{"compound": "fluorine-terminated m-HfO2(001) with a bridging F density of 7.6 nm⁻²", "system": "surface Hf atom (bonded to 4 O and 2 F, and to Cl of the adsorbate; 1.1 Å below the adsorbate-free surface's top heavy atom) beside intact adsorbed HfCl4, θ = 0.95 nm⁻²", "method": "r2SCAN ΔSCF on r2SCAN+rVV10 geometries", "remark": "its lab check passed, but had no case like this; one of several forms of this termination; the surface is metastable, as it has a lower form; less sure for a transition metal in a compound", "ΔE_B(Hf 4f7/2) relative to the substrate line [eV]": 0.46, "ΔBE_initial(Hf 4f7/2) vs. substrate peak [eV]": 0.31, "final-state component of the Hf 4f7/2 CLS (referenced to the substrate line) [eV]": 0.15}